{"compound": "MnFe2Ga3", "space_group": "No. 65", "system": "Co-on-Fe substitution, 1 in every 12 substituted", "method": "HSE06", "D(E) averaged from about 0.4 eV below to about 0.4 eV above E_F [states/eV per atom]": 0.249, "electron spin polarization in an energy window around E_F [%]": 0.52, "total magnetic moment per cell [μB]": 0.523, "maximum local spin moment [μB]": 3.907}
{"compound": "1T-TiSe2", "space_group": "P-3m1", "system": "Cd substituting for Ti, 1 in 9", "method": "rev-vdW-DF2", "remark": "doubtful: it includes the strain energy of another functional's geometry", "substitution energy [eV]": 3.72}
{"compound": "Y8Ge5S", "space_group": "No. 82", "system": "neutral Ge vacancy (site 2 of 2), 28-atom supercell, elemental reference states", "method": "PBEsol", "E_form [eV]": 3.06}
{"compound": "Nb2CoAl3", "system": "(10-10) film, about 13 Å thick (on the ordered crystal's own axes), with Ti for the outermost Al", "method": "PBEsol", "average nearest-neighbor distance [Å]": 2.538, "vertical height h between the lowest and highest atoms [Å]": 12.01, "d_NN between a substituted site and the rest of the film [Å]": 2.343}
{"compound": "ordered NbMo0.5W0.5Se4", "space_group": "No. 6", "method": "r2SCAN+D3(BJ)", "mean Nb–neighbor distance (6 nearest neighbors) [Å]": 2.579}
{"compound": "chalcopyrite ZnSnP2", "space_group": "I-42d", "system": "Mg substituting for Sn, 1 in 10", "method": "PBEsol", "substitution energy [eV]": 0.77}
{"compound": "Nb5Au2", "space_group": "No. 139", "system": "neutral antisite Au on the Nb sublattice (next to 14 Nb), 35 atoms per supercell", "method": "r2SCAN+SOC", "D(E) averaged from about 0.4 eV below to about 0.4 eV above E_F [states/eV per atom]": 0.804}
{"compound": "ordered Sr1.5Ca0.5AuO2Cl", "space_group": "No. 6", "method": "LDA", "calculated band gap [eV]": 2.58}